{"compound": "MnPd8 (100) surface", "space_group": "I4/mmm, #139", "system": "8.2 Å film", "method": "DFT (PBEsol)", "surface energy [J/m²]": 2.04}
{"compound": "FeTi4 (100) surface", "space_group": "I4/m, #87", "system": "10.6 Å film", "method": "HISS", "remark": "doubtful: it includes the strain energy of another functional's geometry", "surface energy [J/m²]": 2.90}
{"compound": "Co2Ge (100) surface", "space_group": "Pnma, #62", "system": "7.4 Å film", "method": "HSE06 hybrid DFT", "remark": "doubtful: it includes the strain energy of another functional's geometry", "surface energy [J/m²]": 0.88}
{"compound": "In2Te3Zr (010) surface", "space_group": "C2/m, #12", "system": "6.4 Å film", "method": "DFT-LDA", "surface energy [J/m²]": 0.76}
{"compound": "LaPbPd (10-10) surface", "space_group": "P-62m, #189", "system": "13.4 Å film", "method": "SevenNet-l3i5 (machine-learned potential)", "surface energy [J/m²]": 0.72}
{"compound": "N4Sc3Zr2 (10-11) surface", "space_group": "R-3m, #166", "system": "8.3 Å film", "method": "SevenNet-l3i5 (machine-learned potential)", "surface energy [J/m²]": 1.79}
{"compound": "AlGeSc (100) surface", "space_group": "C2/m, #12", "system": "4.1 Å film", "method": "HSE06 hybrid DFT", "remark": "doubtful: it includes the strain energy of another functional's geometry", "surface energy [J/m²]": 1.11}
{"compound": "Mo2TaW (110) surface", "space_group": "P4/mmm, #123", "system": "9.0 Å film", "method": "r²SCAN+SOC", "remark": "doubtful: it includes the strain energy of another functional's geometry", "surface energy [J/m²]": 3.13}
{"compound": "Ti6Ni2N", "space_group": "C2/m", "system": "(110) surface, 11.4 Å film", "method": "SevenNet-0 (machine-learned potential)", "surface energy [J/m²]": 1.83}
{"compound": "Ru2GeSn", "space_group": "P4/mmm", "system": "(110) surface, 8.7 Å film", "method": "MACE-MPA-0 (machine-learned potential)", "surface energy [J/m²]": 1.00}
{"compound": "Al3La3Si2Zn (10-10) surface", "space_group": "P-62m, #189", "system": "6.2 Å film", "method": "HSE06 hybrid DFT", "remark": "doubtful: it includes the strain energy of another functional's geometry", "surface energy [J/m²]": 1.04}
{"compound": "AlGa2Ni2 (11-20) surface", "space_group": "P-3m1, #164", "system": "4.0 Å film", "method": "DFT (PBEsol)", "surface energy [J/m²]": 1.63}
{"compound": "Al3As3In2P2 (100) surface", "space_group": "C2, #5", "system": "13.6 Å film", "method": "vdW-DF", "remark": "doubtful: it includes the strain energy of another functional's geometry", "surface energy [J/m²]": 0.89}
{"compound": "MnFe2Ni", "space_group": "R-3m", "system": "(11-20) surface, 3.6 Å film", "method": "DFT (PBEsol)", "remark": "doubtful", "surface energy [J/m²]": 2.94}
{"compound": "Co3NiPd (11-20) surface", "space_group": "R3m, #160", "system": "8.9 Å film", "method": "EAM (force field)", "surface energy [J/m²]": 1.96}
{"compound": "CN2VW2 (11-20) surface", "space_group": "P-6m2, #187", "system": "4.3 Å film", "method": "optB88-vdW", "remark": "doubtful: it includes the strain energy of another functional's geometry", "surface energy [J/m²]": 3.58}
{"compound": "Sc2SbTe", "space_group": "P63/mmc", "system": "(11-20) surface, 10.2 Å film", "method": "HSE06 hybrid DFT", "remark": "doubtful: it includes the strain energy of another functional's geometry", "surface energy [J/m²]": 0.91}
{"compound": "AuCaNSr (001) surface", "space_group": "Cmcm, #63", "system": "9.8 Å film", "method": "HSE06 hybrid DFT", "remark": "doubtful: it includes the strain energy of another functional's geometry", "surface energy [J/m²]": 0.54}
{"compound": "AsCuZn (110) surface", "space_group": "F-43m, #216", "system": "10.1 Å film", "method": "MS-PBEl", "remark": "doubtful: it includes the strain energy of another functional's geometry", "surface energy [J/m²]": 0.76}
{"compound": "GaInPSb (11-20) surface", "space_group": "P3m1, #156", "system": "4.2 Å film", "method": "r²SCAN+D3(BJ)", "remark": "doubtful: it includes the strain energy of another functional's geometry", "surface energy [J/m²]": 0.38}
{"compound": "BiNiTe (100) surface", "space_group": "Pmn21, #31", "system": "11.9 Å film", "method": "rVV10", "remark": "doubtful: it includes the strain energy of another functional's geometry", "surface energy [J/m²]": 0.79}
{"compound": "Ba2CuO3", "space_group": "Immm", "system": "(100) surface, 7.5 Å film", "method": "DFT (PBEsol)", "surface energy [J/m²]": 0.96}
{"compound": "fcc Pt (311) surface", "system": "9.5 Å film", "method": "EAM (force field)", "surface energy [J/m²]": 1.83, "measured": "Pt (Fm-3m): mean surface energy = 2.28 J/m² (solid at melting point)"}
{"compound": "AsCuMg (10-10) surface", "space_group": "P63mc, #186", "system": "17.7 Å film", "method": "DFT (PBEsol)", "surface energy [J/m²]": 1.19}
{"compound": "Hf3Si (100) surface", "space_group": "I4/mmm, #139", "system": "8.2 Å film", "method": "PET-OMAD-S (machine-learned potential)", "surface energy [J/m²]": 1.61}
{"compound": "BiMg5 (10-10) surface", "space_group": "P-62m, #189", "system": "9.6 Å film", "method": "r2SCAN meta-GGA", "surface energy [J/m²]": 0.74}
{"compound": "AtOTl3 (10-10) surface", "space_group": "P63/mmc, #194", "system": "12.4 Å film", "method": "r2SCAN meta-GGA", "surface energy [J/m²]": 0.12}
{"compound": "Cd5S3Se2 (010) surface", "space_group": "Cm, #8", "system": "6.3 Å film", "method": "PET-MAD-S 1.6+D3(BJ) (machine-learned potential)", "surface energy [J/m²]": 0.57}
{"compound": "AlC2Nb4Si (11-20) surface", "space_group": "P-6m2, #187", "system": "7.8 Å film", "method": "MS1", "remark": "doubtful: it includes the strain energy of another functional's geometry", "surface energy [J/m²]": 2.57}
{"compound": "YWN3", "space_group": "C2/m", "system": "(010) surface, 5.3 Å film", "method": "SevenNet-0 (machine-learned potential)", "surface energy [J/m²]": 1.02}
{"compound": "AgFPbSe (100) surface", "space_group": "P4/nmm, #129", "system": "6.1 Å film", "method": "r2SCAN meta-GGA", "surface energy [J/m²]": 0.53}
{"compound": "Nb2V2C3", "space_group": "C2/m", "system": "(001) surface, 5.0 Å film", "method": "HSE06 hybrid DFT", "remark": "doubtful: it includes the strain energy of another functional's geometry", "surface energy [J/m²]": 2.44}